r2SCAN predicts that an In atom (bonded to 5 O; 3.51 Å from the defect) at interstitial H (charge -1; as H on metal; nearest metals Zn at 1.6 Å, Zn at 1.7 Å, Ga at 2.7 Å, Zn at 3.1 Å and In at 3.1 Å) in reduced-density amorphous InGaZnO4 (ρ = 5.24 g cm⁻³) (remark: such values missed their lab check, which had only other elements; a learned potential made the glass; usually not the lowest form at this charge) has a QCC C_Q for In-115 of -296 MHz and a η_Q of 0.64.